Pt3RhRu4 (P4mm, no. 99) by PBEsol (remark: without LO-TO splitting) → highest optical phonon frequency at Γ 249 cm^-1
Nb2S3 (C2/m) by SCAN+rVV10 → density of states within about 0.4 eV of the Fermi energy 0.374 states/eV per atom
Cu2NiCo3 (P-6m2, no. 187) by PET-OMat-S (machine-learned potential) → C44 57.33 GPa, Poisson's ratio (Hill) 0.312, polycrystalline longitudinal sound velocity 5.501 km/s, v_t (polycrystal) 2.875 km/s, elastic Debye temperature θ_D 429.1 K
SnTe(10-10) surface (P6_3/mmc, no. 194), 11.2 Å thin film by MACE-MPA-0 (machine-learned potential) → surface energy σ 0.23 J m⁻²
Ni6CuAgSnPb11 (Pm) by SevenNet-0 (machine-learned potential) → formation energy from the elements 0.06 eV atom⁻¹
ZrSr6O8 (Fm-3m, no. 225), P incorporated on the O sublattice (6-fold site), with 6.25% phosphorus by BLYP → net magnetic moment of the simulation cell (spin only) 1 μB, largest atomic spin magnetic moment 0.671 μB
Ti4RhAg, (110) film, about 8 Å thick, with Cu for the outermost Rh by r2SCAN (remark: doubtful) → workfunction 3.95 eV
WMnGa2O8 (Cmmm, no. 65), Sn incorporated on the Ga sublattice, 1 of 8 replaced by r2SCAN-L → net magnetic moment of the simulation cell (spin only) 12.93 μB, largest atomic spin magnetic moment 2.869 μB
In2Si2O7 (C2/m, no. 12), Li incorporated on the In sublattice, 1 of 6 replaced by HSE06 → computed maximum bandgap in the neighbourhood of the Fermi energy 3.792 eV, computed gap between the highest occupied and lowest unoccupied levels 0.103 eV, net magnetic moment of the simulation cell (spin only) 2 μB, largest atomic spin magnetic moment 0.463 μB
Pt4SeS5Te2 (P1, no. 1) by MACE-MPA-0 (machine-learned potential) (remark: doubtful: it includes the strain energy of another functional's geometry) → formation energy from the elements -0.32 eV atom⁻¹
SnIr2U2 (P4/mbm, no. 127) by r2SCAN → density of states within about 0.2 eV of the Fermi energy 1.268 states/eV per atom, spin polarisation in the vicinity of the Fermi level 54.65 %, largest atomic spin magnetic moment 1.786 μB
NiHf2Si2(010) surface (C2/m, no. 12), 7.7 Å thin film by r2SCAN+rVV10 → surface energy σ 2.78 J m⁻²
Cs2UI4Br2 (I4/mmm) by r2SCAN → formation energy from the elements -1.77 eV atom⁻¹
Ga2Zn6Y (P4/mmm, no. 123), Ca incorporated on the Y sublattice, 1 of 4 replaced by PBEsol → density of states within about 0.4 eV of the Fermi energy 0.245 states/eV per atom
CuAgAuPd(110) surface (P4mm, no. 99), 6.1 Å thin film by r2SCAN → surface energy σ 1.34 J m⁻²
BiTeS(001) surface (C2/m, no. 12), 22.5 Å thin film by BLYP (remark: doubtful: it includes the strain energy of another functional's geometry) → surface energy σ 0.08 J m⁻²